Simulation summary

Ti5Ge in Cmmm, (010) surface, 19.1-Å-thick slab
functional: HSE06
theoretical band gap: 0.00 eV

Sc2TiNbGe2 in P-4m2, (001) surface, 22.0-Å-thick slab
functional: PBEsol
theoretical band gap: 0.00 eV

Rb2CdCl2Br2 in I4/mmm
functional: HSE06
theoretical band gap: 4.05 eV

ZrPdSn in P63/mmc
functional: r2SCAN+D3(BJ)
theoretical band gap: 0.00 eV

Zn2Cd4S5Se in P1
functional: SG4
theoretical band gap: 1.20 eV

InSbTe2 in R3m
functional: sX-LDA
theoretical band gap: 0.00 eV

BaCaCdPAs in Cmc21, (110) surface, 12.7-Å-thick slab
functional: SCAN
theoretical band gap: 1.10 eV

RbK2SnSb3 in Cm, (010) surface, 10.8-Å-thick slab
functional: HSE06
theoretical band gap: 0.00 eV